CaHOBr (P63mc); r²SCAN; CBM effective mass: 0.37 mₑ